First-principles data

Task: estimate the rev-vdW-DF2 result for Sn on B's site beside O on N's site in free-standing monolayer h-BN (remark: such values missed their lab check).
Answer: (0/1−) defect level above the top of the valence band 4.28 eV and vacuum-referenced (0/-1) charge transition level -1.69 eV

Q: What does r2SCAN+rVV10 give for an O dangling bond (backed by one Al and one H) near the interface of amorphous Al2O3 on monolayer WSe2 (0.9 Å into the amorphous Al2O3 from interface 2, total charge 0, reaction: O-H → bare O + H on a nearby anion) (remark: one path at one site in one model; only H's modes are counted; not checked against measurements)?
A: The ZPE correction to Ea,fwd with ordinary hydrogen (protium) is -0.125 eV, the zero-point energy contribution to the forward reaction barrier for deuterium is -0.088 eV, the ZPE correction to the reverse activation energy (H) is -0.124 eV, the zero-point vibrational energy correction to the reverse activation barrier, deuterium isotope is -0.087 eV, the ZPE(final state) − ZPE(initial state), H isotope is -0.001 eV and the ZPE correction to ΔE_rxn with D in place of H is -0.001 eV.

Q: What does r²SCAN give for an O atom (bonded to 3 Ga; 3.76 Å from the defect) at interstitial H (charge +1; as a hydroxyl; nearest metals Ga at 2.3 Å, Ga at 2.4 Å, Ga at 2.6 Å, Zn at 2.6 Å and Ga at 3.1 Å) in amorphous oxide of Ga and Zn in the atomic ratio 5:1 (remark: such values missed their lab check; a learned potential made the glass)?
A: The ¹⁷O QCC (C_Q) is 5.63 MHz and the electric-field-gradient (EFG) asymmetry η is 0.11.

Q: What does HSE06 ΔSCF on r2SCAN+rVV10 geometries give for an I atom (in I2Ti; bonded to Ti; one of 2 alike) of the adsorbed product of the step O-H* + O-TiI3* → (O)2TiI2* + HI (earlier: TiI4 binds at O-H and loses I as HI) on amorphous SiO2 with 4.1 OH per nm² (coverage 0.69 per nm²) (remark: not checked against measurements; one small patch, and a learned potential made the glass; the surface is metastable, as it has a lower form; the product may have lower forms)?
A: The core-level I 3d5/2 binding-energy shift (relative to I bonded to Ti in gaseous titanium tetraiodide) is -0.53 eV.

Q: What does r²SCAN give for an O atom (bonded to 2 In, 1 Ga and 1 Zn; 3.04 Å from the defect) at an O vacancy (charge 0; the missing O was bonded to 1 In and 2 Ga; nearest metals In at 1.4 Å, Ga at 1.8 Å, Ga at 2.3 Å, In at 3.5 Å and In at 3.5 Å) in amorphous oxide with a metal composition of In:Ga:Zn = 3:1:1 (remark: such values missed their lab check; a learned potential made the glass; it may ionize in a larger cell)?
A: The ¹⁷O QCC (C_Q) is -2.34 MHz and the electric-field-gradient (EFG) asymmetry η is 0.81.

Task: estimate the rev-vdW-DF2 on r2SCAN+rVV10 geometries result for one Ne atom in amorphous InGaZnO4 (remark: not checked against measurements; a learned potential made the glass; in some cells a lower path may be missing, or the top is approximate, as no saddle converged).
Answer: overall permeation barrier along the optimal minimum-energy path (MEP) through the glass, referenced to the isolated gas species (5-cell median) 2.61 eV and median diffusion barrier over 5 cells (highest point on the lowest-barrier path through the glass, relative to the lowest-energy site) 1.95 eV

Task: estimate the HSE06 result for Cr on Si's site in 3C-SiC (F-43m) (3C polytype, charge +1, spin 1/2, about D2d symmetry, nucleus: Cr with 4 C at 1.89 to 1.90 Å, part of the defect and with the most spin) (remark: transition-metal guests' couplings missed their lab check; the orbital term is left out, and may be large).
Answer: Fermi contact hyperfine coupling of ⁵³Cr 16.3 MHz and anisotropic hyperfine constant b of ⁵³Cr (A∥ = a + 2b) 23.5 MHz

Task: estimate the r2SCAN molecular dynamics result for the recoil ejection of AlF from the surface of rearranged form of amorphous Al2O3 with F, then modified (O replaced by 2 F: 5.4 per nm²) (E_kick = 13.33 eV away from the surface along its normal, on AlF as a whole incl. bridging ligands, single run, 1 Al-O, 3 Al-F and 1 F-Al anchoring bonds, Al 2.14 Å below the topmost atom, 1.11 nm² cell, 0 K, fragment tracked as kicked atoms with attached ligands, dissociated ones removed) (remark: a learned potential made the glass).
Answer: height gained by the departing fragment at t = 91.34 fs 3.50 Å, height gained by the departing fragment at t = 117.52 fs 4.01 Å and height gained by the departing fragment at t = 278.93 fs 4.53 Å

Task: estimate the r²SCAN result for a Zn atom (bonded to 4 O at 1.94 to 2.00 Å) (the 3rd highest in coupling of 3 such) in amorphous Ga-Zn oxide (Ga:Zn = 1:5) (defect-free, quenched sample 7) (remark: such values missed their lab check; a learned potential made the glass).
Answer: ⁶⁷Zn NMR quadrupolar coupling parameter C_Q -11.3 MHz and electric-field-gradient (EFG) asymmetry η 0.76

Task: estimate the HSE06 ΔSCF on r2SCAN+rVV10 geometries result for a Si atom (in H6NSi2; bonded to 3 H and N; one of 2 alike) of reacted trisilylamine (split into H6NSi2 (on Hf) and SiH3 (on O)) on HfO₂(001) (monoclinic, fluorinated, bridging F: 7.6 nm⁻²) (at a coverage of 0.95/nm²) (remark: its lab check passed, but had no case like this; one of several forms of this termination; the surface is metastable, as it has a lower form; other products may be lower).
Answer: Si 2p3/2 BE (vs. E_vac of the adsorbate-free surface, one-point calibration to experiment) 106.27 eV

Q: What does HISS + one-dimensional multiphonon theory with HSE06 coupling give for the Au_Ga defect in beta-Ga₂O₃ (C2/m, monoclinic) (Ga site, CN = 6 (O), d_avg = 2.00 Å, M = 1 μB (q = +1), 0 μB (q = 0)) (remark: from an extrapolated curve; other routes probably dominate; depends on where the coupling is taken; such values missed their lab check badly, and real capture can be far faster)?
A: The electron capture cross-section σn at 300 K via direct multiphonon emission, defect charge q = +1 before capture is 1.8e-19 cm².

Q: What does r2SCAN+rVV10 give for the etch step F2(g) → 2 F (each on 1 Si), with the surface's N-Si and N-Si and N-Si parted (F2 breaking its F-F bond) on unpassivated β-Si₃N₄ (10-10) surface (A_cell = 1.32 nm²) (remark: not checked against measurements; no saddle was found)?
A: The energy barrier measured from the path's initial state is 0.00 eV.

Q: What does HSE06 on r2SCAN geometries give for an O atom (bonded to 1 In and 2 Ga; 3.48 Å from the defect) at an O vacancy holding two H (charge 0; as two H on metals; the missing O was bonded to 2 Ga and 1 Zn; nearest metals Zn at 1.7 Å, Ga at 1.9 Å, Ga at 2.1 Å, Ga at 3.1 Å and Zn at 3.3 Å) in amorphous oxide with a metal composition of In:Ga:Zn = 1:2:1 (remark: such values missed their lab check; a learned potential made the glass)?
A: The ¹⁷O QCC (C_Q) is 5.18 MHz.

Q: What does PBE0-D3(BJ)//ωB97X-D3(BJ) give for the gas-phase protolysis GaF2I + HI → GaFI2 + HF (remark: the same calculation in ωB97M-V missed its lab check on activation energies)?
A: The enthalpy of activation at 298 K (singlet pathway, from separated reactants) is -27.2 kJ/mol.

Task: estimate the HSE06 on r2SCAN geometries result for an O atom (bonded to 2 In and 1 Zn; to 2 In and 1 Ga without the defect; 1.54 Å from the defect) at an O vacancy (charge +2; the missing O was bonded to 2 In and 1 Zn; nearest metals Zn at 1.9 Å, In at 1.9 Å, In at 2.3 Å, In at 3.1 Å and In at 3.2 Å) in amorphous oxide with a metal composition of In:Ga:Zn = 4:1:1 (remark: such values missed their lab check; a learned potential made the glass; the sign means little, as η is near 1).
Answer: ¹⁷O QCC (C_Q) 5.35 MHz

Task: estimate the LAK ΔSCF on r2SCAN geometries result for an N atom (bonded to 1 C at 1.39 Å, 2 Ti at 1.99 to 2.27 Å and 1 Ta at 2.21 Å; bonded to the added C; 1.4 Å outside the electrode's outer plane) at C on O's site (in the electrode's outer plane) in a stack of TiN(001)–amorphous Ta₂O₅–TiN(001) junction with O added at an areal density of 5.2 nm⁻² (remark: atoms' shifts narrowly missed their lab check; one small model of the interface; includes a wider rearrangement of the stack; atoms move off their sites).
Answer: N 1s BE (vs. EF, calibrated to one measured line) 397.16 eV and shift in the nitrogen 1s binding energy from its average in the interior of the electrode in the structure without the defect -0.05 eV